Compound & Space group & Method & Remark & Result \\
\hline
Co2 Fe1 Ge1 Si1 & Pmma, No. 51 & PBEsol & - & net moment 0.48 μB per atom \\
TlSbF6 & C2/m & PBEsol & doubtful & mean electron mass 1.02 electron masses \\